Simulation summary

[DD-r²SCANH] K2PtS2 in Cmc21, orthorhombic, P = 1 GPa: calculated smallest valence-to-conduction band gap at the same k-point = 3.478 eV
[HSE06 hybrid DFT] GaAlN2 in P-4m2, at 7.5 GPa: calculated smallest valence-to-conduction band gap at the same k-point = 4.347 eV
[HSE06 hybrid DFT] SrClI in P4/nmm: calculated smallest valence-to-conduction band gap at the same k-point = 4.968 eV
[DFT-LDA] IrPS in P213, cubic: calculated smallest valence-to-conduction band gap at the same k-point = 2.328 eV
[B3LYP] InGa2AlSb4 in Amm2, -2% biaxial strain in the (100) plane: calculated smallest valence-to-conduction band gap at the same k-point = 1.148 eV
[r²SCAN0] cristobalite-like GeSe2 in I-42d: calculated smallest valence-to-conduction band gap at the same k-point = 3.498 eV; vs experiment: GeSe2 (P21/c): band gap 2.5 eV (crystalline)
[MN15] LaAuSe2 in Pnnm, orthorhombic, -4.5% (010) biaxial strain, out-of-plane dimension fixed: calculated smallest valence-to-conduction band gap at the same k-point = 3.405 eV
[GGA-PBEsol] SiN2 in Pa-3, -2% uniaxial strain along [111]: calculated smallest valence-to-conduction band gap at the same k-point = 5.630 eV
[HSE06+D3(BJ)] rhombohedral InSe, -3% (0001) biaxial strain, out-of-plane dimension fixed: calculated smallest valence-to-conduction band gap at the same k-point = 1.642 eV, strain energy per atom = 17.03 meV/atom, mean in-plane normal stress in the tension-positive convention = -3.483 GPa; vs experiment: unstrained InSe (rhombohedral, R3m): smallest direct gap 1.35 eV
[PBE0-1/3] ZnC4H4SeS3 in P1, triclinic, P = 2 GPa: calculated smallest valence-to-conduction band gap at the same k-point = 4.217 eV
[revPBE0] TlCaRhI6 in P312, trigonal: calculated smallest valence-to-conduction band gap at the same k-point = 3.164 eV, modulus of rigidity (Hill average) = 4.24 GPa, VRH Young's modulus = 11.18 GPa, elastic stiffness constant C11 = 22.51 GPa, elastic stiffness constant C12 = 11.80 GPa, elastic stiffness constant C13 = 5.88 GPa
[HSE06 hybrid DFT] Mg2ZnCdPt2O8 in Imm2: calculated smallest valence-to-conduction band gap at the same k-point = 2.707 eV
[DFT-LDA] ordered Mo0.5W0.5SeTe in P-6m2, hexagonal: calculated smallest valence-to-conduction band gap at the same k-point = 0.938 eV
[DFT-LDA] MgSeO4 in I-4, tetragonal, (001) biaxial strain, ε = +1.5%: calculated smallest valence-to-conduction band gap at the same k-point = 4.157 eV
[HSE06 hybrid DFT] AgSnP in R3m, rhombohedral: calculated smallest valence-to-conduction band gap at the same k-point = 2.135 eV
[HSE06 hybrid DFT] GaAl2P3 in P3m1, trigonal, P = 8 GPa: calculated smallest valence-to-conduction band gap at the same k-point = 3.438 eV